DFT results

| Formula | Symmetry | System | Theory | Remark | Result |
|---|---|---|---|---|---|
| aqueous complexation reaction [Ce(H2O)8]³⁺ + SO4²⁻ = [Ce(SO4)(H2O)7]⁺ + H2O | - | ligand, in any protonation state: sulfate | LC-ωPBE-D3(BJ)/SMD//B3LYP-D4 with no outer waters | the same calculation in ωB97M-V/SMD missed its lab check; the method's mean absolute error on like measurements is 8.8 log units | log10 of the binding constant at 25 °C 10.7 |
| Si | - | (C_i + N_Si) complex, lowest-energy configuration for each charge state | r2SCAN meta-GGA | - | transition level above valence band (0/-1) 0.70 eV; pressure coefficient of the transition level's height above the valence band (0/-1) -15 meV/GPa; pressure coefficient of the transition level's depth below the conduction band (0/-1) -2 meV/GPa |
| a-SiO2 surface at a coverage of 4.1 OH/nm² | - | band of the torsion of OH bonded to Si (one mode per cell) at the reacting site before the step O-H* + O-Hf(C5H5)(NMe2)2* → (O)2Hf(C5H5)(NMe2)* + HNMe2 (earlier: HfCp(NMe2)3 binds at O-H and loses NMe2 as HNMe2), cell covering 1.5 square nanometres | DFT (PBEsol) | not checked against measurements; one small patch, and a learned potential made the glass | infrared intensity (per cell, field normal to the surface) 5.9 km/mol |
| substitutional Cl at the O site in a-InGaZnO with In:Ga:Zn = 4:2:3 | - | - | r2SCAN meta-GGA | a learned potential made the glass; not checked against measurements | standard deviation over sites of the reaction energy of filling the O vacancy (from ½Cl2, charge 0 when empty and +1 when filled, Fermi level at the conduction band minimum) 0.20 eV; standard deviation over sites of the reaction energy of filling the O vacancy (from ½Cl2, charge +2 when empty and +1 when filled, Fermi level at the conduction band minimum) 0.36 eV |
| 4H-SiC | P63mc | Cl on C's site next to interstitial O, in its lowest form at each charge | HSE06 hybrid DFT | not checked against measurements | lowest principal value of the elastic dipole (positive if it expands the crystal) (charge +1, Fermi level at the valence band top) 18.6 eV; middle principal value of the elastic dipole (positive if it expands the crystal) (charge +1, Fermi level at the valence band top) 26.2 eV; highest principal value of the elastic dipole (positive if it expands the crystal) (charge +1, Fermi level at the valence band top) 34.7 eV |
| gaseous BCl3(NCMe) | - | name: (acetonitrile)trichloroboron | binary-encounter-Bethe (BEB) theory on Hartree-Fock orbitals with an ωB97M-V threshold | not checked against measurements | peak total electron-impact ionization cross section 17.1 Å²; electron energy at the peak of the ionization cross section 72 eV |
| InGaZnO4 | P2/m | Sb_Ga, Ga and Zn ordered in rows, charge +1, spin 1/2, about Cs symmetry, nucleus: Ga with 4 O at 1.87 to 1.91 Å, 3.28 Å from the atom with the most spin | HSE06 hybrid DFT | this charge is never the stable one; the isotropic part lacks core polarization | principal ⁶⁹Ga hyperfine value (smallest in size) 40.7 MHz; principal ⁶⁹Ga hyperfine value (middle in size) 41.0 MHz; principal ⁶⁹Ga hyperfine value (largest in size) 44.8 MHz |
| gas-phase dissociation SnMeI3 → SnMeI2 + I | - | - | B2GP-PLYP-D3(BJ)//ωB97X-D3(BJ) | not checked against measurements | bond dissociation energy at 0 K 2.58 eV |
| the gas-phase dissociative electron attachment e⁻ + CoFCl2 → CoFCl + Cl⁻ | - | - | B2GP-PLYP-D3(BJ)//ωB97X-D3(BJ) | not checked against measurements | thermochemical threshold energy at 0 K -1.78 eV |
| gaseous GaH2(NMe3) | - | name: dihydrido(trimethylamine)gallium | binary-encounter-Bethe (BEB) theory on Hartree-Fock orbitals with an ωB97M-V threshold | not checked against measurements | electron-impact ionization rate coefficient (Maxwellian electrons, kT = 2 eV) 1.3e-15 m³/s; electron-impact ionization rate coefficient (Maxwellian electrons, kT = 3 eV) 5.7e-15 m³/s; electron-impact ionization rate coefficient (Maxwellian electrons, kT = 5 eV) 2.5e-14 m³/s; electron-impact ionization rate coefficient (Maxwellian electrons, kT = 10 eV) 1.1e-13 m³/s |
| single tungsten atom on free-standing graphene with a divacancy whose 4 rim carbons each carry one H | - | at its adsorption site | r2SCAN+rVV10 | - | Bader charge of W 0.67 e; Hirshfeld moment of W 3.81 μB; net spin moment 4 μB; shortest W-C distance 2.26 Å |
| corundum-type Ga2O3 | - | Sb_Ga, defect charge of +2 | HSE06 hybrid DFT | - | distance from Sb to O (the 3 nearest O) 1.94 Å; stretching force constant between Sb and O (the 3 nearest O) 15.4 eV/Å²; distance from Sb to O (the 4th to 6th nearest O) 2.01 Å; stretching force constant between Sb and O (the 4th to 6th nearest O) 9.7 eV/Å² |
| Ti | P63/mmc | under [10-10] uniaxial tensile stress | r2SCAN meta-GGA | not checked against measurements; in r2SCAN the structure is unstable, or nearly so, even before it's strained; run without spin, though a magnetic state lies lower at the highest stress; sensitive to the electronic smearing; earlier instabilities weren't tested | engineering tensile strain at the peak stress 20 % |
| WC-type TaN | - | S_Ta | DFT (PBEsol) | a doubtful electronic state; not checked against measurements | relaxation volume 1.4 Å³; slope of the formation energy with tensile biaxial strain in the (001) plane -72 meV/%; slope of the formation energy with tensile strain under uniaxial stress along [100] -25 meV/% |
| perovskite polymorph of KTaO3 | - | (001)-oriented film under +3% biaxial strain, Amm2 phase, pseudocubic axes with a ≤ b | DFT-LDA | not checked against measurements; the cell is polar, so this may be a frozen ferroelectric's response; the soft mode is very sensitive to the pseudopotentials | ionic polarization from formal charges 24.8 μC/cm² |
| polar Pca2₁ HfO2 with cation-site fractions of 12.5% Y and 12.5% Ta | - | cell relaxed to zero stress, single Hf24Y4Ta4O64 SQS, all units switched together via the tetragonal structure | HSE06 on r2SCAN+rVV10 geometries | - | calculated band gap (at the transition state) 5.47 eV |